* C₂H₅FeN₂O₃S (space group #15): r2SCAN+rVV10 electron effective mass along c 11 m_0, electron effective mass along the b axis 22 m_0
* struvite-type TlMgAsO₄·6H₂O: r2SCAN+rVV10 electron mass parallel to the a-axis 0.95 m_0, electron effective mass along c 1.6 m_0, electron effective mass along the b axis 1.7 m_0
* Cs3RbCl4 (space group Cmmm): r2SCAN+rVV10 electron effective mass along c 0.42 m_0, electron effective mass along the b axis 0.43 m_0, electron mass parallel to the a-axis 0.43 m_0
* Na2GeP2 (space group Ibam): r2SCAN meta-GGA electron mass parallel to the a-axis 0.52 m_0, electron effective mass along the b axis 0.55 m_0, electron effective mass along c 2.9 m_0
* Sr₄Sn₃O₁₀ (space group #139): r2SCAN meta-GGA electron effective mass in the ab plane 0.29 m_0, electron effective mass along c 0.53 m_0
* (NH₄)₂Nd₂(CO₃)(C₂O₄)₃·2H₂O (space group #2): r2SCAN+rVV10 [011̄]-direction electron mass 5.3 m_0, electron mass 5° off the [011] direction 14 m_0
* KCrMo2O8 (space group P-3m1): r2SCAN+U electron effective mass in the ab plane 1.6 m_0, electron effective mass along c 35 m_0
* BaH₂P₂O₆·2H₂O (space group #20): r2SCAN meta-GGA electron effective mass along the b axis 0.73 m_0, electron effective mass along c 1.0 m_0, electron mass parallel to the a-axis 1.3 m_0
* Li₂SrMnCl₆ (space group #146): r2SCAN+U electron effective mass in the ab plane 15 m_0, electron effective mass along c 29 m_0
* AgFeP₂O₇ (space group #14): r2SCAN+U electron mass 12° off the [101] direction 46 m_0
* Ba2AgCuS2F2 (space group P-4m2): r2SCAN meta-GGA electron effective mass in the ab plane 0.39 m_0, electron effective mass along c 0.54 m_0
* NaSr₂BiO (space group #123): r2SCAN+rVV10 electron effective mass in the ab plane 0.29 m_0, electron effective mass along c 0.13 m_0
* Cs3NaRe6(CN)6S8 (space group Pmna): r2SCAN meta-GGA electron effective mass along the b axis 8.3 m_0, electron effective mass along c 13 m_0, electron mass parallel to the a-axis 21 m_0
* Tb2Cu(SO4)2(TeO3)2 (space group P-1): r2SCAN meta-GGA effective electron mass at 15° to the a* axis 39 m_0
* strontium yttrium niobate (Sr₂YNbO₆) (space group #12): r2SCAN meta-GGA electron effective mass along the b axis 0.57 m_0, electron effective mass along c 0.74 m_0, me* (⊥ bc) 18 m_0
* YInCl₄ (space group #15): r2SCAN+rVV10 electron effective mass along the b axis 1.4 m_0, electron effective mass along c 1.7 m_0, me* (⊥ bc) 5.0 m_0